| compound | case | method | remark | result |
|---|---|---|---|---|
| AB thermal ALD cycle for Cu on Cu(111) with A = Cu(P(CH₃)₃)(acac) and B = O₃ | doses: 10 Pa for 2 s then 100 Pa for 10 s, with 5 s purges, acac: acetylacetonate | a mean-field microkinetic model on rev-vdW-DF2 (worse than guessing on published processes) | this model missed its lab check; the growth of metal is probably false, as such processes give oxides; the model has no sink for the precursor's carbon, so any that stays limits growth; saturation is unsure, as dense layers rebuild the surface; unlimited, CVD-like growth from an endless supply of gas, with solid C favoured | net Cu growth per cycle (100 °C) 130 atoms/nm²; net Cu growth per cycle (200 °C) 71000 atoms/nm²; net Cu growth per cycle (300 °C) 1000 atoms/nm²; net Cu growth per cycle (400 °C) 2300 atoms/nm² |
| thermal ALD of CuAl2 on Al-terminated θ-CuAl2(001) from Cu(hfac)(vtms), then Al(CH3)2Cl, then H2 | doses: 10 Pa for 2 s then 100 Pa for 10 s then 100 Pa for 10 s, with 5 s purges, hfac: hexafluoroacetylacetonate, vtms: vinyltrimethylsilane, SiC5H12 | a mean-field microkinetic model on RPBE//rev-vdW-DF2 (worse than guessing on published processes) | this model missed its lab check; the model has no sink for the precursor's carbon, so any that stays limits growth; saturation is unsure, as dense layers rebuild the surface; the cycles deposit an excess of the co-reactant's metal, with solid C favoured; the co-reactant alone keeps depositing its own metal | net Cu growth per cycle (400 °C) 0.0097 atoms/nm² |